Compound & System & Theory & Bilayer E$_{bind}$ per unit area [J m-2] \\
\hline
Bi2Se2Te & sheet, two layers, turned 180°, Se over Se & vdW-DF-cx & 0.204 \\
WS$_{2}$ & 2D form, two monolayers in the same orientation, sulfur above sulfur & rev-vdW-DF2 & 0.233 \\
InGaSSe & 2D form, bilayer, one layer rotated by 180°, Se directly above Ga & PBE+D3(BJ) & 0.286 \\
ZrNBr & sheet, two layers, parallel, Br over N & PBE+D3(BJ) & 0.303 \\
Bi2Te3 & sheet, two layers, parallel, Te over Bi & PET-OMat-S+D3(BJ) (machine-learned potential) & 0.356 \\
MoSe$_{2}$ & 2D form, two monolayers in the same orientation, selenium above selenium & PBE+D3(BJ) & 0.353 \\
GeSSe & 2D form, two monolayers stacked with a 180° twist, sulfur above sulfur & PET-OMat-S+D3(BJ) (machine-learned potential) & 0.322 \\
MoTe$_{2}$ & 2D form, double layer, 180° relative rotation, Te facing a hollow of the other layer & DFT-LDA & 0.162 \\
Ga$_{2}$SeS & 2D form, bilayer, one layer rotated by 180°, Se directly above S & SevenNet-l3i5+D3(BJ) (machine-learned potential) & 0.210 \\
Ta$_{2}$SiS$_{2}$ & 2D form, parallel-stacked bilayer, S on top of Ta & PBE+D3(BJ) & 0.522 \\
GaSe & 2D form, double layer, 180° relative rotation, Se facing a hollow of the other layer & revPBE+D3(BJ) & 0.479 \\
InS & 2D form, two monolayers stacked with a 180° twist, sulfur above sulfur & revPBE+D3(BJ) & 0.269 \\
Zn$_{2}$PI & 2D form, two monolayers in the same orientation, iodine above iodine & PET-MAD-S 1.6+D3(BJ) (machine-learned potential) & 0.313 \\
InGaSe$_{2}$ & 2D form, bilayer, one layer rotated by 180°, Se directly above In & PBE+D3 & 0.270 \\
Bi$_{2}$SeTe$_{2}$ & 2D form, parallel-stacked bilayer, Te on top of Bi & PBE+D3(BJ) & 0.378 \\
BiSbSe$_{2}$Te & 2D form, two monolayers in the same orientation, selenium above selenium & PBE+D3(BJ) & 0.223 \\